Calculated properties

Formula & Symmetry & Case & Theory & Remark & Result \\
\hline
gas-phase ion-pair formation e⁻ + APTES → CH3CH2OSi(O)(OCH2CH3)CH2CH2CH2NH2⁺ (rearranged) + C2H5⁻ + e⁻ & - & parent molecule: (3-aminopropyl)triethoxysilane & ωB97M-V//ωB97X-D3(BJ) & not checked against measurements & thermochemical threshold energy at 0 K 8.22 eV \\
melt-quenched MoO$_3$ interlayer about 7 Å thick between bcc Mo(110) electrodes & - & lowest-energy of 3 small samples, layers listed bottom to top, close-packed rows parallel & RPBE & the same calculation in r2SCAN missed its lab check; a learned potential made the glass; the film has reacted with the leads & rigid work of separation (at the weakest rigid cut) 1.87 J/m²; relaxed work of separation (at the weakest rigid cut) 0.24 J/m²; rigid work of separation (between the lower Mo and the MoO3) 6.27 J/m²; rigid work of separation (between the MoO3 and the upper Mo) 7.85 J/m² \\
α-alumina & R$\bar{3}$c & Br replacing O (Br$_{O}$), total magnetic moment 2 μB for q = +3 and 1 μB for q = +2 & HSE06 + one-dimensional multiphonon theory & one charge is never the lowest (negative U); the spin is unsure; the repulsion is overstated; such values missed their lab check badly, and real capture can be far faster & direct multiphonon capture cross-section at 300 K (hole capture at charge +2) 4.7e-23 cm²; direct multiphonon capture cross-section at 450 K (hole capture at charge +2) 3.6e-22 cm²; direct multiphonon capture coefficient at 300 K (hole capture at charge +2) 3.8e-16 cm³/s; activation energy of the capture cross-section near 300 K (hole capture at charge +2) 0.14 eV \\
gas-phase reaction Ru(C2H5)Cp(CO) + Si(OH)3(Si(OH)3) → Ru(Si(OH)3)2(C2H5)Cp(CO) & - & second reactant: a molecular model of an oxygen vacancy, which is an Si-Si bond; surface modeled: silica & PBE0-D3(BJ)//ωB97X-D3(BJ) & not checked against measurements & reaction enthalpy at 298 K -158.7 kJ/mol \\
loss of one Cl atom from adsorbed SiClF$_2$ to the Co/Si-terminated CoSi(100) surface, leaving SiF$_2$* and Cl* & - & - & harmonic transition-state theory on optB88-vdW//rev-vdW-DF2 & the same calculation in rev-vdW-DF2 missed its lab check on barriers & log10 of the forward rate constant in s⁻¹ (200 °C) 11.4; log10 of the forward rate constant in s⁻¹ (300 °C) 11.7; log10 of the forward rate constant in s⁻¹ (400 °C) 11.9; log10 of the backward rate constant in s⁻¹ (300 °C, per site at unit coverages) 12.8 \\
Si$_2$ on the Si-terminated (111) surface of CoSi$_2$ & - & - & RPBE//rev-vdW-DF2 & the same calculation in rev-vdW-DF2 missed its lab check & formation energy (against SiH4(g) and H2(g)) 0.17 eV \\
bare Co(0001) & - & C atom (in C8H10O2Ru; bonded to 2 H, C and Ru; one of 2 alike) of the adsorbed product of the step Ru(dmbd)(CO)3 → Ru(dmbd)(CO)2* + CO* (dmbd = 2,3-dimethylbutadiene), coverage 1.19 per nm² & r²SCAN+rVV10 & the product may have lower forms & bond length C-H 1.08 Å; bond length C-C 1.41 Å; bond length C-Ru 2.29 Å; height above the adsorbate-free surface's top heavy atom 3.4 Å \\
fluorinated monoclinic HfO2(-111), with 18.3 F per nm² & - & reaction Hf* + 4 F* + H(Me2amd)(g) → Hf vacancy + HfF3(Me2amd)(g) + HF(g) (Me2amd = N,N'-dimethylacetamidinate) at a top Hf atom (originally bonded to already come out onto the surface, 6.3 Å from its site, and has 6 F), in a rebuilt form of the surface, 1.31 nm² cell & RPBE//r²SCAN+rVV10 & r2SCAN+rVV10 missed its lab check on which materials etch; the surface has many rebuilt forms, and lower ones may exist; the surface is metastable, as it has a lower form & overall reaction energy per atom removed 1.50 eV \\
layered hexagonal GaN alloyed with Gd (16.7% of the cation sublattice), flat layers imposed & - & -1% biaxial strain relative to the wurtzite phase's (0001) plane, one Ga$_{40}$Gd$_8$N$_{48}$ SQS cell & r2SCAN & not checked against measurements & energy relative to the wurtzite film 485.7 meV per formula unit \\
Si0.5Ge0.5(100)-(2×1), with one H on each dimer atom & - & O atom (bonded to 2 O) of intact adsorbed O3, coverage 0.82 per nm² & HSE06 ΔSCF on r²SCAN+rVV10 geometries & one random arrangement of the alloy; at best metastable, as a reacted form is lower; a bond of the surface opens; less sure, as electrons probably drifted into a level that the hole pulls down & core-level O 1s binding energy (from the vacuum level of the adsorbate-free surface, calibrated to one measured line) 538.61 eV \\
HfO$_2$ in the antipolar Pbca structure, dual-substituted on the cation sublattice with 6.25% Gd and 6.25% Ta & - & cell and ions relaxed to zero stress, single Hf$_{28}$Gd$_2$Ta$_2$O$_{64}$ SQS cell & r²SCAN+rVV10 & - & effective coordination number of Gd 6.8; mean bond length of Gd 2.288 Å; effective coordination number of Hf 6.8; mean bond length of Hf 2.134 Å; effective coordination number of Ta 6.8; mean bond length of Ta 2.052 Å \\
HF/α-cristobalite SiO$_2$(101) with 4.9 NH$_2$ nm⁻² & - & molecularly adsorbed at 0.61 per nm² & ωB97M-V//r²SCAN+rVV10 & not checked against measurements; the surface is metastable, as it has a lower form & adsorption energy (negative if bound) -0.61 eV \\
silicon (Si) & - & complex of a substitutional Sn atom and a Si self-interstitial (Sn$_{Si}$–Si$_{i}$), total magnetic moment 0 μB for q = +2 and 1 μB for q = +1 & HSE06 & one charge is never the lowest (negative U); from an extrapolated curve; such values missed their lab check & relaxation energy (charge +1, from the geometry of charge +2) 0.16 eV; Huang Rhys factor (charge +1, from the geometry of charge +2) 8.8 \\
NH$_2$/NH-terminated amorphous Si$_3$N$_4$ (4.3 NH$_2$/nm², 4.3 NH/nm²) & - & reaction N-H* + HfCp2Me2 → N-Hf(C5H5)Me2* + CpH (HfCp2Me2 = bis(cyclopentadienyl)dimethylhafnium), cell footprint 1.16 nm², gas pressure set to 10 Pa & transition-state theory on r²SCAN+rVV10 & this method missed its lab check on sticking probabilities; an approximate top, which may be no true saddle; its edge-sharing tetrahedra may be unusually reactive; one patch of a glass that a learned potential made; the slab has a lower form; with estimated vibrations & log10 of the prefactor of the reaction from the adsorbed state in s⁻¹ (250 °C) 11.9; log10 of the rate constant of the reaction from the adsorbed state in s⁻¹ (250 °C) -6.6 \\
subsurface interstitial H under the Ni/Si-terminated NiSi(111) surface & - & axes b < a < c, 1.3 H atoms/nm², most stable site 2.15 to 4.3 Å deep & BEEF-vdW on rescaled rev-vdW-DF2 geometries & the same calculation in rev-vdW-DF2 missed its lab check on pure metals & absorption energy (H taken from gaseous ½ H2, negative if exothermic) 1.03 eV; energy relative to H on the surface 1.61 eV \\
non-crystalline InGaZnO$_4$ formed by cooling at 3 kelvin per picosecond & - & O atom (bonded to 1 In and 2 Ga; 2.97 Å from the defect) at interstitial H (charge -1; as a hydroxyl; nearest metals Ga at 2.4 Å, Ga at 2.4 Å, Zn at 2.5 Å, In at 3.1 Å and In at 3.2 Å) & LAK on r²SCAN geometries & such values missed their lab check; a learned potential made the glass; metals trap two of the electrons, and in HSE06 such forms are almost never as stable as charge +1; includes a lasting rearrangement of the glass & quadrupole coupling C_Q of ¹⁷O 5.61 MHz \\